[DFT (PBEsol)] CoAu₂Zn₅ in I4/mmm, (100) facet, 7.9 Å slab: E_vac − EF = 4.48 eV
[DFT (r2SCAN)] Ta₂Al₃, (100)-cut slab, ca. 9 Å thick, outermost aluminum exchanged for ruthenium: E_vac − EF = 4.16 eV
[vdW-DF-cx] LiMoOsAl in F-43m, (110) facet, 6.4 Å slab: E_vac − EF = 3.76 eV
[DFT (PBEsol)] BiTeS in C2/m, (110) facet, 16.4 Å slab: E_vac − EF = 4.46 eV
[DFT (r2SCAN)] CaZn₂GaAl in Imm2, (100) facet, 8.1 Å slab: E_vac − EF = 3.93 eV
[DFT (PBEsol)] Ni₂InGa₂ in P-3m1, (10-10) facet, 11.0 Å slab: E_vac − EF = 4.76 eV
[DFT (PBEsol)] MgAuSb, (110)-cut slab, film thickness ~11 Å, plane indexed on the ordered lattice, Sn replacing the outermost Mg atoms (remark: doubtful): E_vac − EF = 4.29 eV
[hybrid DFT (HSE06)] Ta₅W in Cmmm, (010) facet, 13.9 Å slab: E_vac − EF = 4.94 eV
[DFT (r2SCAN)] Hf₅TaFe₄ in P4/mmm, (110) facet, 4.4 Å slab: E_vac − EF = 4.03 eV
[DFT (r2SCAN)] Hf₆Al₂N in Fm-3m, (111) facet, 20.1 Å slab: E_vac − EF = 4.27 eV
[DFT (r2SCAN)] VMo₆ in R-3m, (0001) facet, 6.3 Å slab: E_vac − EF = 3.90 eV
[DFT (PBEsol)] NbCuSe₂ in P6₃mc, (11-20) facet, 3.5 Å slab: E_vac − EF = 4.68 eV